Simulation summary

## MgHfSi$_2$O$_7$ (space group C2)
r2SCAN results
electron effective mass m*: 0.70 m0